First-principles data

bcc W(110) with one adsorbed Ti atom per cell, 114 Å² surface cell | r2SCAN | mean W-Ti bond length between added atoms and the substrate 2.71 Å